Computed values

MACE-MPA-0 (machine-learned potential) predicts that hexagonal HfIrSi (space group P-62m, #189) has a formation energy of -1.04 eV per atom.